formula; space group; case; theory; remark; result
tetragonal LaVSe4; I4_1/a; -; AM05; -; harmonic mean of the directional hole effective masses 1.005 m_e
tetragonal V2FeCu5; P-4m2; -; PBEsol; -; volume 11.7 Å³ per atom
PbGa2Se2Te2; Cccm; -; HSE06; -; calculated band gap E_g 1.82 eV
Co2AgCu3Al2; R3m; -; SevenNet-l3i5 (machine-learned potential); without LO-TO splitting; highest-frequency Γ mode without LO–TO splitting 308 cm⁻¹
hexagonal vanadium(IV) sulfide; P-6m2; -; LDA; -; "electronic density of states near the Fermi level (within about 0.2 eV) 0.951 states/eV per atom; near-E_F spin polarization -3.13 %; maximum spin magnetic moment on a single atom 0.153 Bohr magnetons"
Ta2Nb4As3Sb3; Cm; -; r2SCAN; -; volume 19.4 Å³ per atom
cubic Ba2LaCoO6; Fm-3m; -; PBEsol+DMFT; -; calculated band gap E_g 0.61 eV
trigonal Pt5Se6Te4; P-3m1; -; r2SCAN; -; calculated band gap E_g 0.00 eV
PdAu4Ag3; I4/mmm; +2.4% biaxial strain in the (001) plane; EAM (force field); -; "strain energy E_s 5.518 meV per atom; mean in-plane stress σ_∥ (positive = tensile) 2.050 GPa"
monoclinic C4H3Cl2NS; P2_1/c; at 6 GPa; LDA; -; harmonic mean of the directional hole effective masses 1.525 m_e
Y2ScInN4; C2; -; vdW-DF3-opt1; doubtful: it includes the strain energy of another functional's geometry; ΔE vs. Pmmm order -15.73 meV per atom
monoclinic Cu2I4BrCl; Pm; -; PBEsol; -; calculated band gap E_g 0.57 eV
monoclinic KNaCdSnS4; C2; -; PBEsol; -; volume 24.2 Å³ per atom
hexagonal CaPdO3; P6_3/mmc; -; HSE06; -; calculated band gap E_g 3.07 eV
cubic La3Cu3Bi4; I-43d; +2% uniaxial strain along [110]; PBEsol; -; volume 24.9 Å³ per atom
tetragonal Cs2PtCl4IBr; I4mm; -; revTPSS; -; calculated band gap E_g 1.37 eV